Computed values

A neutral tin vacancy (VSn) (6-fold site) in Sn2SO3 [R-3m, no. 166] (24-atom supercell, referenced to the pure elements) was studied in DFT (PBEsol), where its defect formation energy equals 9.83 eV.